| formula | symmetry | case | theory | remark | change in the rigid work of separation per Re atom (from the pure crystal's) [eV] | peak traction (in rigid separation, estimated at r2SCAN's peak opening) [GPa] | relative change in the peak traction (from the pure crystal's, estimated at r2SCAN's peak opening) [%] |
|---|---|---|---|---|---|---|---|
| Cu | Fm-3m | cleavage through a sheet of Re on Cu sites in the (111) plane, 4.52 Re per nm² or 1 per 4 primitive cells of the plane, neutral cell, cut between atomic planes 2.06 Å apart | r2SCAN+rVV10 on r2SCAN geometries | not checked against measurements | 0.44 | 27.0 | 12.3 |